vdW-DF2 gives calcium manganite (CaMnO3) (space group Cmcm) a maximum local spin moment of 2.502 μB, a magnetocrystalline anisotropy energy (positive for an easy axis) of -0.004 meV/atom, a MAE density (easy axis if positive) of -0.039 MJ/m³ and an orbital magnetic moment of the most magnetic element of -0.022 μB. Measurements on CaMnO3 (orthorhombic perovskite, Pnma) find an ordered moment of 2.75 μB (for Mn).
r2SCAN predicts that Fe2LaGe (space group P6_3/mmc) has a magnetic moment per atom of 1.10 Bohr magnetons per atom.
PBEsol+DMFT gives Na2SiMoN4 (space group I-4) (ε_biax = +1.5% in the (001) plane) a largest long-lived d-shell local moment in the paramagnetic state of 0.028 μB and a maximum instantaneous local moment of a d shell of 1.653 μB.
SCAN predicts that HfAgBaNaS4 (space group P-42c) has a theoretical band gap of 1.99 eV.
r2SCAN gives Na2MgH4 (space group I4/mmm) (remark: without LO-TO splitting) a top zone-centre optical mode of 1528 1/cm.
PBEsol predicts that VRb2Br5 (space group I4mm) ([001] axis strained uniaxially by -1.6%) has a spin polarisation near the Fermi level of 100 %, a maximum local spin moment of 1.864 μB, a strain energy E_s of 0.228 meV/atom and a uniaxial stress (tension positive) of -0.125 GPa.
PBEsol predicts that CaBeTe2 (space group I-42d) (remark: doubtful: it relaxed to a cell whose proportions differ from the given one's by over 8%) has an electron effective mass of 0.68 m₀.
r2SCAN+SOC predicts that Ag6CaSb2 (space group P4/mmm) has a ΔE_f of -0.19 eV/atom.
PET-OMat-S (machine-learned potential) predicts that V3Fe2 (space group P4/mmm) has a G_VRH of 63.86 GPa, a VRH Young's modulus of 172.7 GPa, a single-crystal elastic constant C11 of 265.4 GPa, a single-crystal elastic constant C12 of 171.1 GPa, a single-crystal elastic constant C13 of 149.0 GPa and a single-crystal elastic constant C33 of 281.6 GPa.
HSE06 predicts that Zr3TiO8 (space group I-42m) (+1.6% biaxial strain in the (001) plane) has a V/N of 11.2 A^3/atom.
AM05 gives Hf2Pd3Si4 (space group P-3m1) a V/N of 17.6 A^3/atom.
HSE06 gives ordered Ba0.5Sr0.5HfO3 (space group P4/mmm) a theoretical band gap of 5.23 eV.